DFT results

| Compound | Case | Theory | Remark | Result |
|---|---|---|---|---|
| amorphous Si3N4 with 4.3 NH2 and 4.3 NH per nm² | reaction Ru(tmm)(CO)3 → Ru(tmm)(CO)2* + CO (Ru(tmm)(CO)3 = tricarbonyl(trimethylenemethane)ruthenium) at a full inhibitor layer of trichloro(propyl)silane (bound by Si(nPr)Cl3 + H* → SiC3H7Cl2* + HCl; 2.6 per nm²), 1.16 nm² cell | r2SCAN+rVV10 | not checked against measurements; a higher saddle may lie on the way; from a constrained structure, not a true saddle; its edge-sharing tetrahedra may be unusually reactive; one patch of a glass that a learned potential made; the slab has a lower form | ETS − E(separated reactants) 1.92 eV; energy barrier with respect to the adsorbed state 2.54 eV; ΔE‡ shift of the TS level by the inhibitor (inhibited − uninhibited, best site on each) 1.00 eV |
| clean Ru(0001) | reaction [C6H17N2Si]* + Ta(NMe2)5 → NMe2* + [C6H17N2Si]Ta(NMe2)4* (Ta(NMe2)5 = pentakis(dimethylamido)tantalum) at a full inhibitor layer of bis(dimethylamino)dimethylsilane (bound by SiMe2(NMe2)2 → SiC6H17N2* + ½ H2; 1.9 per nm²), less one molecule per cell,, A = 1.57 nm² per cell | optB88-vdW//r2SCAN+rVV10 | not checked against measurements; a structure isn't fully relaxed; from a constrained structure, not a true saddle | ETS − E(separated reactants) 1.79 eV; energy barrier with respect to the adsorbed state 3.20 eV |
| bare TiN(100) | reaction Ru(dmbd)(CO)3 → Ru(dmbd)(CO)2* + CO* (Ru(dmbd)(CO)3 = tricarbonyl(2,3-dimethylbutadiene)ruthenium) at a full inhibitor layer of ethanol (bound by EtOH → C2H5O* + ½ H2; 6.7 per nm²), 1.78 nm² cell | r2SCAN+rVV10 | not checked against measurements; an unconfirmed saddle | ETS − E(separated reactants) 1.57 eV; energy barrier with respect to the adsorbed state 2.01 eV; ΔE‡ shift of the TS level by the inhibitor (inhibited − uninhibited, best site on each) 2.56 eV |
| bare amorphous Al2O3 surface | reaction O-[C4H12NSi]* + HfCl4 → O-HfCl3* + [C4H12NSi]Cl* at a full inhibitor layer of (dimethylamino)trimethylsilane (bound by SiMe3(NMe2) → SiC4H12N* + CH3*; 0.9 per nm²), A = 1.11 nm² per cell | ωB97M-V//r2SCAN+rVV10 | not checked against measurements; from a constrained structure, not a true saddle; one patch of a glass that a learned potential made | ETS − E(separated reactants) -0.29 eV; energy barrier with respect to the adsorbed state 2.47 eV |
| OH-terminated amorphous HfO2 (6.7 OH nm⁻²) | reaction HfCl4 → HfCl3* + Cl* at a full inhibitor layer of 3-hexyne (bound by hexyne + H* → C6H11*; 2.5 per nm²), A = 1.19 nm² per cell | optB88-vdW//r2SCAN+rVV10 | not checked against measurements; a lower path may exist; includes a rearrangement of the surface; one patch of a glass that a learned potential made; the top may be a constrained point on the way into the layer | ETS − E(separated reactants) 0.00 eV; ΔE‡ shift of the TS level by the inhibitor (inhibited − uninhibited, best site on each) 2.00 eV |
| clean Cu(111) | reaction HfCp(NMe2)3 → C11H22HfN3* + H* (by C-H scission; HfCp(NMe2)3 = (cyclopentadienyl)tris(dimethylamido)hafnium) at a full inhibitor layer of HCOOH (bound by HCOOH → CHO2* + ½ H2; 6.7 per nm²), less one molecule per cell,, A = 1.48 nm² per cell | rev-vdW-DF2//r2SCAN+rVV10 | not checked against measurements | ETS − E(separated reactants) -0.47 eV; energy barrier with respect to the adsorbed state 0.33 eV; ΔE‡ shift of the TS level by the inhibitor (inhibited − uninhibited, best site on each) -0.12 eV; final-state energy with products adsorbed, relative to reactants at infinite separation -0.97 eV |
| amorphous SiO2 with 4.1 OH per nm² | reaction Ru(tmm)(CO)3 → Ru(tmm)(CO)2* + CO (Ru(tmm)(CO)3 = tricarbonyl(trimethylenemethane)ruthenium) at a full inhibitor layer of CF3COOH (bound by CF3COOH + OH* → C2O2F3* + H2O; 3.4 per nm²), less one molecule per cell,, 1.45 nm² cell | HSE06-D3(BJ)//r2SCAN+rVV10 | not checked against measurements; an unconfirmed saddle; one patch of a glass that a learned potential made; the slab has a lower form | ETS − E(separated reactants) 1.38 eV; energy barrier with respect to the adsorbed state 1.98 eV; ΔE‡ shift of the TS level by the inhibitor (inhibited − uninhibited, best site on each) 0.44 eV |
| bare W(110) | reaction Hf(NMe2)4 → C8H23HfN4* + H* (by C-H scission; Hf(NMe2)4 = tetrakis(dimethylamido)hafnium) at a full inhibitor layer of butylamine (bound by BuNH2 → C4H10N* + ½ H2; 6.1 per nm²), 1.48 nm² cell | rev-vdW-DF2//r2SCAN+rVV10 | not checked against measurements; from a constrained structure, not a true saddle; the inhibitors move aside, over an unknown barrier | ETS − E(separated reactants) 6.76 eV; energy barrier with respect to the adsorbed state 7.28 eV; ΔE‡ shift of the TS level by the inhibitor (inhibited − uninhibited, best site on each) 9.80 eV |
| bare Co(0001) | reaction MoO2Br2 → MoOBr2* + O*, 0.84 nm² cell | RPBE//r2SCAN+rVV10 | r2SCAN+rVV10 missed its lab check on barriers; from a constrained structure, not a true saddle | ETS − E(separated reactants) 0.05 eV |
| clean Mo(110) | reaction [S]* + Mo(CO)6 → [S]Mo(CO)5* + CO at a full inhibitor layer of hexanethiol (bound by HexSH → C6H13* + S* + ½ H2; 2.6 per nm²), A = 1.54 nm² per cell | r2SCAN+rVV10 | not checked against measurements; an unconfirmed saddle | ETS − E(separated reactants) 0.42 eV; energy barrier with respect to the adsorbed state 1.04 eV |
| OH/H2O-terminated AlN(0001) (3:1 ratio, one ligand on every top Al) | etch step *Al + *OH + HF(g) → *Al-F + H2O(g) (HF turning OH into H2O), surface area of 1.00 nm² per cell | RPBE//r2SCAN+rVV10 | not checked against measurements; the polar slab has an unscreened field; the surface is metastable, as it has a lower form | transition-state energy vs. reactants at infinite separation 0.27 eV; ETS − E_products(ads) 0.28 eV |
| porous low-k organosilicate glass (SiCOH) with two methyl groups per three Si atoms (simulated as Si27C18O45H54) | reaction Si-CH3 + H2O → Si-OH + CH4 of one molecule with one Si-CH3 bond, attack on Si bonded to 3 O and 1 C, cleaving one typical 1.84 Å bond to C that carries 3 H and 1 Si, at 111°, 111° and 111° to that bond | r2SCAN+rVV10 | barely checked against measurements; the glass is a bond-switching model; probably about 0.2 eV too low, to judge by coupled cluster on molecules | ETS (vs. free gas + empty glass) 1.83 eV; reaction barrier measured from the molecule's most stable state beside the bond 2.29 eV |
| NiSi(010) without adsorbates, in the Pnma convention that takes b as the shortest axis | reaction Ru(tmm)(CO)3 → Ru(tmm)(CO)2* + CO* (Ru(tmm)(CO)3 = tricarbonyl(trimethylenemethane)ruthenium) at a full inhibitor layer of (dimethylamino)trimethylsilane (bound by SiMe3(NMe2) → SiC5H14N* + ½ H2; 0.9 per nm²), A = 1.13 nm² per cell | rev-vdW-DF2//r2SCAN+rVV10 | not checked against measurements; the slab has a lower form | ETS − E(separated reactants) -0.61 eV; energy barrier with respect to the adsorbed state 0.19 eV; ΔE‡ shift of the TS level by the inhibitor (inhibited − uninhibited, best site on each) 0.54 eV; final-state energy with products adsorbed, relative to reactants at infinite separation -1.62 eV |
| amorphous Si36N22C28H54 (SiCN:H, [H] = 39 at.%) | reaction Si-N + NH3 → Si-NH2 + H-N of one molecule with one Si-N bond, N bound to 3 Si is displaced from Si with 1 N and 3 C ligands, at a single representative 1.77 Å bond forming Si–N–Si angles of 113° and 119° | PBE0-D3(BJ) on r2SCAN+rVV10 geometries | barely checked against measurements; the glass is a bond-switching model; probably about 0.2 eV too low, to judge by coupled cluster on molecules | ETS (vs. free gas + empty glass) 1.87 eV; reaction barrier measured from the molecule's most stable state beside the bond 2.30 eV |
| phosphosilicate glass with one P to eight Si (modelled as Si32P4O74) | reaction P-O + H2O → P-OH + H-O of one molecule with one P-O bond, mean over 3 typical bonds | r2SCAN+rVV10 | barely checked against measurements; the glass is a bond-switching model; probably about 0.2 eV too low, to judge by coupled cluster on molecules; the H passes by way of another atom; at some sites a higher saddle may lie on the way | ETS (vs. free gas + empty glass) 1.41 eV |